DFT results

formula; space group; functional; result
MoAs₂; C2/m, monoclinic; r²SCAN; "ε″ (interband, 0.5 eV) 35; ε″ (interband, 0.75 eV) 25; ε″ (interband, 1 eV) 19; ε″ (interband, 1.25 eV) 12; ε″ (interband, 1.5 eV) 15; ε″ (interband, 2 eV) 16"
Cs₈Ni₃O₈; C2/m, monoclinic; HSE06; theoretical minimum vertical gap between the valence and conduction bands 2.67 eV
Ba₆IrCu; R3̄, rhombohedral; r²SCAN; "Ir magnetic moment 0.03 μB; Cu magnetic moment -0.04 μB"
Cu₂AuAl; I4/mmm, tetragonal; r²SCAN; "NN Au–Al separation 2.63 Å; dNN(Cu–Cu) 2.63 Å"
Ca2Pt3Zn4In; P-4m2; r²SCAN; "shear modulus G 25.7 GPa; Young's modulus 70.6 GPa; Poisson's ratio ν 0.37; crystallographic density Dx 9.05 g/cm³; bulk modulus 92.7 GPa; AU 0.40"
NaCrHf2F11; P-1; r2SCAN+U; "depth of the other spin channel's band edge below the valence band maximum 4.82 eV; E_CBM(opposite spin) − E_CBM 0.72 eV"
V₃Ru₄Zn; Pmmm, orthorhombic; r²SCAN; "magnetization 0.050 T; spin polarisation at the Fermi level 35 %"
C₁₀H₆N₈; P2₁/c, monoclinic; r2SCAN+rVV10 shifted to the HSE06 gap; "long-wavelength limit of the optical refractive index n∞ 1.87; ε_inf 3.51; n at 589 nm 1.95; zero-frequency electronic birefringence Δn(0) 0.542; birefringence at 589 nm 0.606; direct absorption onset at α = 1 μm⁻¹ 2.78 eV"
AgAu₂Zn₂; P4/mbm, tetragonal; r²SCAN; V/N 16.6 Å^3/atom
C13H18N2OS; Cc; r2SCAN with spin–orbit coupling; "magnitude of the valence-band spin splitting 0.00 meV; spin splitting of the conduction band 0.00 meV"
Sr₂Pt₃Al₉; C2/c, monoclinic; r²SCAN; "NN Pt–Al separation 2.62 Å; NN Sr–Al separation 3.10 Å"
AgPdAuF₆; P4₂nm, tetragonal; r²SCAN; electron effective mass m* 1.60 m₀
ZrZnAl₄; Cmmm, orthorhombic; r²SCAN; V/N 16.7 Å^3/atom
PtInSn; F4̄3m, cubic; r²SCAN; "average QTAIM charge of Pt -1.33 e; average QTAIM charge of In 0.73 e; average QTAIM charge of Sn 0.60 e"
Ti8GaSi2; C2/m; r²SCAN; "average Bader volume of Ti 13.4 Å^3; average Bader volume of Ga 23.3 Å^3; average Bader volume of Si 23.3 Å^3"
CsRbIn₂Cl₈; I4̄, tetragonal; HSE06; "theoretical minimum vertical gap between the valence and conduction bands 5.19 eV; theoretical band gap including spin-orbit coupling 5.17 eV"
Y8ZnP3Te4; R-3m; r2SCAN+rVV10; density of states at the Fermi level with spin-orbit coupling 0.26 per eV per atom
Sr₂CeTcO₆; P2₁/c, monoclinic; r²SCAN; "average Bader volume of Sr 16.6 Å^3; average Bader volume of Ce 15.3 Å^3; average Bader volume of Tc 10.6 Å^3; average Bader volume of O 13.8 Å^3"
Cu₂TaS₄; P4̄2m, tetragonal; r2SCAN+rVV10; "ρλ product along the least favorable axis 50.4 ×10⁻¹⁶ Ω m²; current spin polarization -68 %"
Sr₂PdPtSn₄; Amm2, orthorhombic; r²SCAN; bulk modulus K 58 GPa
Rb₄Sc₃USe₈; R3̄m, rhombohedral; r2SCAN+rVV10; "absolute local spin moment on U including SOC 2.39 μB; total spin moment M_spin with spin–orbit coupling (SOC) 2.86 μB per formula unit"
Sc₃CoRu₂Ga₃; P6̄2m, hexagonal; r²SCAN; ΔHf -0.54 eV/atom
La₂YCo; Pnma, orthorhombic; r²SCAN; "NN Y–Co separation 2.78 Å; NN La–Co separation 2.85 Å"
LaPtO3; Pbcm; r²SCAN; bulk modulus K 117 GPa